compound, symmetry, case, method, result
CuAl2-type In2Cu, I4/mcm, +3% shear strain between [001] and [100], HISS, N(E) within ~0.2 eV of E_F 0.257 states/eV per atom; strain energy 2.335 meV atom⁻¹; shearing stress 0.907 GPa
CdNi4Yb, F-43m, -, DFT-PBEsol, volume per atom 13.6 Å³/atom